DFT results

crystal  symmetry  system  theory  remark  formation energy from the elements [eV per atom]
trigonal Ni₉HfTi₈  P31m  -  MACE-MPA-0 (machine-learned potential)  -  -0.4
hexagonal La₆CoSn₂  P6̄2m  -  mBEEF  doubtful: it includes the strain energy of another functional's geometry  -0.5
MgV2Cl6  C2/m  -  r²SCAN+D3(BJ)  not the ground state  -1.9
hexagonal PdAu₃Cu₂In₃  P6̄2m  -  r²SCAN+SOC  doubtful: it includes the strain energy of another functional's geometry  -0.2
monoclinic Cu₂ZnSiSSe₃  Cm  -  r²SCAN+rVV10  -  -0.5
monoclinic RbCr₅S₈  C2/m  -  DFT-PBEsol  -  -0.8
rhombohedral Hf₄Ti₃C₂N₅  R3m  -  DFT-PBEsol  -  -1.6
monoclinic CaCdNb₄O₁₂  C2/m  -  mBEEF  doubtful: it includes the strain energy of another functional's geometry  -2.9
Bi2Sb4STe8  Cm  sheet, 1 layer  r²SCAN+D3(BJ)  -  -0.1
trigonal VW₃CN₃  P3m1  -  DFT-PBEsol  -  -0.5
rhombohedral AuBi₂Te  R3̄m  -  DFT-r2SCAN  -  -0.1
orthorhombic CsC  Pnma  -  DFT-HSE06  doubtful: the cell isn't fully relaxed  0.3
Ti4Ru  R-3m  -  TM  doubtful: it includes the strain energy of another functional's geometry  -0.3
Zr10Ga2Cd3In  Fmm2  -  DFT-r2SCAN  -  -0.3
monoclinic Ba₄In₄As₃P  Pm  -  DFT (LDA)  doubtful: it includes the strain energy of another functional's geometry  -0.9
monoclinic SnGe₄Si  Cm  -  r²SCAN+D3(BJ)  doubtful: it includes the strain energy of another functional's geometry  0.1
triclinic Re₂SSeTe₂  P1̄  -  DFT (LDA)  doubtful: it includes the strain energy of another functional's geometry  -0.3
monoclinic V₄Cr₃  Cm  -  DFT-HSE06  doubtful: it includes the strain energy of another functional's geometry  0.4
triclinic NbVO₅  P1̄  -  mBEEF  doubtful: it includes the strain energy of another functional's geometry  -2.7
Ag3Al  R-3m  -  PET-OMAD-S (machine-learned potential)  -  0.0
orthorhombic ScZr₄In  Cmmm  -  DFT-PBEsol  -  -0.2
SrPd4Ag  F-43m  -  DFT-r2SCAN  -  -0.4
tetragonal Ir₂AuSi₂  I4/mmm  -  DFT-r2SCAN  -  -0.5
monoclinic Bi₂Sb₂Ga₂Te₉  C2/m  -  rVV10  -  -0.2
ZrPdSb  Pnma  -  PET-OMAD-S (machine-learned potential)  -  -0.8
monoclinic Nb₄W₂C₅  C2  -  r²SCAN+SOC  doubtful: it includes the strain energy of another functional's geometry  -0.5
monoclinic Ca₂C₂At  C2/c  -  DFT-PBEsol  -  -0.5
orthorhombic ZrMnZn₂Cu₂  Imm2  -  DFT-HSE06  doubtful: it includes the strain energy of another functional's geometry  -0.1
monoclinic In₂Po₅  C2/m  -  r²SCAN+D3(BJ)  -  -0.2
monoclinic CaBi₂O₄  C2/m  -  SevenNet-0 (machine-learned potential)  -  -1.8
Sc6Sb3AsSe2  C2/m  -  DFT-r2SCAN  -  -1.5
triclinic SrAg₂SiTe₃Se  P1  -  PBEsol+D3(BJ)  doubtful: it includes the strain energy of another functional's geometry  -0.4